MgAg2TeSe4 (Imma, orthorhombic), -0.5% isotropic strain within the (010) plane
functional: SevenNet-0 (machine-learned potential)
V/N: 23.0 Å³ per atom

Y-Ni-Pt compound Y4Ni3Pt (P4/mmm, tetragonal)
functional: MACE-MPA-0 (machine-learned potential)
elastic tensor component C44: 25.31 GPa
polycrystalline Poisson's ratio ν (Hill average): 0.346
longitudinal wave speed cL in a polycrystal: 4.127 km/s
vt (polycrystal): 2.004 km/s
Debye temperature (elastic): 246.5 K

calcium bismuth hafnium oxide (CaBi2HfO6) (R3, rhombohedral), at p = 8 GPa
functional: TASK
theoretical E_gap: 4.44 eV

ordered CsK0.5Rb0.5S3 (Cm, monoclinic)
functional: HSE06
V/N: 32.8 Å³ per atom